DFT results

[r2SCAN+rVV10] 2-atom Pd cluster on the bare α-Al2O3(0001) surface, most stable of the structures adsorbed flat (remark: the flat form isn't level): minimum Pd–Pd distance within the cluster = 2.53 Å, nearest-neighbor distance to a surface O atom = 2.09 Å, net Bader charge of the cluster = -0.18 e, net Hirshfeld spin moment of the cluster = 0.1 μ_B, cluster–substrate binding energy excluding the relaxation of the detached cluster (positive = bound) = 2.83 eV